First-principles data

## Ca5Pd2 (C2/c, no. 15)
r2SCAN meta-GGA results
spin polarisation of the current, negative for the minority spin: 0.0 %
lowest plasma frequency of any direction: 2.32 eV
highest plasma frequency of any direction: 3.05 eV
resistivity times mean free path: 27.5 10⁻¹⁶ Ω m²
resistivity times mean free path, along the best axis: 22.9 10⁻¹⁶ Ω m²
resistivity times mean free path, along the worst axis: 35.5 10⁻¹⁶ Ω m²

## NaCu3S (P4/nmm, no. 129)
r2SCAN+rVV10 results
spin polarisation of the current, negative for the minority spin: 0.0 %
root-mean-square Fermi velocity: 5.66 10⁵ m/s
lowest plasma frequency of any direction: 0.49 eV
resistivity times mean free path: 34.0 10⁻¹⁶ Ω m²
resistivity times mean free path, along the best axis: 23.1 10⁻¹⁶ Ω m²
resistivity times mean free path, along the worst axis: 684.2 10⁻¹⁶ Ω m²